Simulation summary

Formula	Space group	System	Method	Remark	Formation energy [eV atom⁻¹]
CoGa₆Ni₂Ru₃	I4mm, tetragonal	-	TM	doubtful: it includes the strain energy of another functional's geometry	-0.43
CuNbSn	Pnma, orthorhombic	-	HSE	doubtful: it includes the strain energy of another functional's geometry	-0.08
GaIn₃SSe₃	Pm, monoclinic	sheet, 1-layer slab	TM	doubtful: it includes the strain energy of another functional's geometry	-0.49
MoNb₃Si₂Ti₂	C2, monoclinic	-	r²SCAN	-	-0.43
K₇NaO₄	Imm2, orthorhombic	-	PBEsol+D3	doubtful: it includes the strain energy of another functional's geometry	-1.07
Cd2I3Br	Pm	-	MS-PBEl	doubtful: it includes the strain energy of another functional's geometry	-0.65
CuInSSe	P1, triclinic	-	GGA-PBEsol	-	-0.43
MgSbZr	I4/mmm, tetragonal	-	GGA-PBEsol	-	-0.54
Ge₄HfTi₄Zr₃	Amm2, orthorhombic	-	PET-OMat-S (machine-learned potential)	-	-0.73
C₂LaMo₄PrSi₄	I4/mmm, tetragonal	-	GGA-PBEsol	-	-0.53
Mg₂ScSn₃	Cmmm, orthorhombic	-	HSE	doubtful: it includes the strain energy of another functional's geometry	-0.30
Mg3SeTe2	Cc	-	LAK	doubtful: it includes the strain energy of another functional's geometry	-1.11